Computed values

| Compound | Symmetry | Theory | Nearest neighbours (La–Zn) [Å] |
|---|---|---|---|
| La3Zn | Immm | r2SCAN meta-GGA | 3.17 |